First-principles data

| Compound | Space group | Functional | Magnetic moment per atom [Bohr magnetons per atom] |
|---|---|---|---|
| RbMn2Cl6 | P4/mmm | r2SCAN+U+rVV10 | 1.00 |